| Crystal | Symmetry | System | Theory | Result | experimental value |
|---|---|---|---|---|---|
| ordered Cd0.5Zn0.5Te | R3m, rhombohedral | biaxially strained by -0.75% in the (0001) plane | DFT-PBEsol | atomic volume 31.3 A^3/atom | - |
| bcc Fe | Im-3m, cubic | - | WC | total magnetic moment per atom 2.08 μB/atom | saturation moment per atom 2.219 μB (bcc, extrapolated to 0 K) |